Computed values

| crystal | system | method | remark | result |
|---|---|---|---|---|
| a-InGaZnO₄ | In atom (bonded to 5 O; to 6 O without the defect; 3.67 Å from the defect) at interstitial H (charge -1; as a hydroxyl; nearest metals Ga at 2.5 Å, Ga at 2.7 Å, In at 2.7 Å, Zn at 2.7 Å and Ga at 2.8 Å) | HSE06 on r²SCAN geometries | such values missed their lab check, which had only other elements; a learned potential made the glass; it may ionize in a larger cell; metals trap two of the electrons, and in HSE06 such forms are almost never as stable as charge +1; includes a lasting rearrangement of the glass | ¹¹⁵In NQCC (C_Q) 330 MHz |
| a-In–Ga–Zn–O with cation ratio In:Ga:Zn = 10:1:1 | In atom (bonded to 5 O; 3.13 Å from the defect) at an O vacancy (charge 0; the missing O was bonded to 2 In and 1 Ga; nearest metals Ga at 1.8 Å, In at 2.1 Å, In at 2.6 Å, In at 3.1 Å and In at 3.2 Å) | r²SCAN | such values missed their lab check, which had only other elements; a learned potential made the glass; it may ionize in a larger cell | ¹¹⁵In NQCC (C_Q) -91 MHz; EFG asymmetry parameter η 0.87 |
| amorphous In-Ga-Zn oxide (In:Ga:Zn = 3:1:1) | In atom (bonded to 6 O; 4.00 Å from the defect) at an O vacancy (charge 0; the missing O was bonded to 3 In and 1 Ga; nearest metals In at 2.1 Å, In at 2.1 Å, Ga at 2.2 Å, In at 2.4 Å and In at 2.6 Å) | HSE06 on r²SCAN geometries | such values missed their lab check, which had only other elements; a learned potential made the glass; it may ionize in a larger cell | ¹¹⁵In NQCC (C_Q) 268 MHz |
| a-In-Zn-O (cation ratio In:Zn = 2:1) | In atom (bonded to 6 O at 2.12 to 2.39 Å), defect-free, quenched sample 1 | HSE06 on r²SCAN geometries | such values missed their lab check, which had only other elements; a learned potential made the glass | ¹¹⁵In NQCC (C_Q) -174 MHz |
| a-In–Ga–Zn–O with cation ratio In:Ga:Zn = 2:1:3 | In atom (bonded to 5 O at 2.11 to 2.21 Å), defect-free, quenched sample 2 | r²SCAN with semicore states | such values missed their lab check, which had only other elements; a learned potential made the glass | ¹¹⁵In NQCC (C_Q) -126 MHz |
| a-In–Ga–Zn–O with cation ratio In:Ga:Zn = 1:2:1 | In atom (with a share of the trapped electrons; neighbours O at 2.06, 2.07, 2.26 and 2.32 Å; nearest metal In at 2.92 Å; 5.35 Å from the defect) at interstitial H (charge -1; as a hydroxyl; nearest metals In at 2.5 Å, In at 2.6 Å, In at 2.6 Å, Ga at 2.9 Å and In at 3.0 Å) | HSE06 on r²SCAN geometries | such values missed their lab check, which had only other elements; a learned potential made the glass; it may ionize in a larger cell; metals trap two of the electrons, and in HSE06 such forms are almost never as stable as charge +1; includes a lasting rearrangement of the glass | ¹¹⁵In NQCC (C_Q) -303 MHz; EFG asymmetry parameter η 0.85 |
| a-In–Ga–Zn–O with cation ratio In:Ga:Zn = 3:1:2 | In atom (bonded to 6 O; 2.63 Å from the defect) at an O vacancy (charge +2; the missing O was bonded to 3 In and 1 Zn; nearest metals Zn at 1.9 Å, In at 2.3 Å, In at 2.4 Å, In at 2.6 Å and In at 3.4 Å) | LAK on r²SCAN geometries | such values missed their lab check, which had only other elements; a learned potential made the glass; includes a lasting rearrangement of the glass | ¹¹⁵In NQCC (C_Q) 76 MHz |
| a-In–Ga–Zn–O with cation ratio In:Ga:Zn = 2:2:1 | In atom (bonded to 4 O at 1.99 to 2.12 Å), defect-free, quenched sample 8 | r²SCAN with semicore states | such values missed their lab check, which had only other elements; a learned potential made the glass; the sign means little, as η is near 1 | ¹¹⁵In NQCC (C_Q) -368 MHz |
| a-In–Ga–Zn–O with cation ratio In:Ga:Zn = 2:1:2 | In atom (bonded to 6 O at 2.12 to 2.35 Å), defect-free, quenched sample 2 | HSE06 on r²SCAN geometries | such values missed their lab check, which had only other elements; a learned potential made the glass | ¹¹⁵In NQCC (C_Q) 175 MHz |
| a-In-Ga-O (cation ratio In:Ga = 3:1) | In atom (bonded to 5 O at 2.07 to 2.29 Å) (the lower in coupling of 2 such), defect-free, quenched sample 2 | r²SCAN | such values missed their lab check, which had only other elements; a learned potential made the glass | ¹¹⁵In NQCC (C_Q) -177 MHz; EFG asymmetry parameter η 0.89 |
| a-In-Ga-O (cation ratio In:Ga = 1:1) | In atom (bonded to 6 O at 2.04 to 2.40 Å), defect-free, quenched sample 2 | HSE06 on r²SCAN geometries | such values missed their lab check, which had only other elements; a learned potential made the glass | ¹¹⁵In NQCC (C_Q) -367 MHz |
| a-In-Zn-O (cation ratio In:Zn = 1:2) | In atom (bonded to 6 O; 3.58 Å from the defect) at an O vacancy (charge 0; the missing O was bonded to 2 In and 2 Zn; nearest metals In at 1.5 Å, Zn at 1.9 Å, In at 2.6 Å, Zn at 3.0 Å and Zn at 3.0 Å) | LAK on r²SCAN geometries | such values missed their lab check, which had only other elements; a learned potential made the glass | ¹¹⁵In NQCC (C_Q) 119 MHz |